hexagonal BN, B vacancy next to O substituting for N, at the measured lattice, charge -1, spin 1/2, about C2v symmetry, nucleus: N with 3 B at 1.43 to 1.47 Å, 2.47 Å from the atom with the most spin, mean of 2 alike by r2SCAN on HSE06 geometries (remark: in a test radical the isotropic part was over 25% off the all-electron value) → a_iso(¹⁴N) 8.11 MHz, ¹⁴N anisotropic hyperfine constant b (A∥ = a + 2b) 1.32 MHz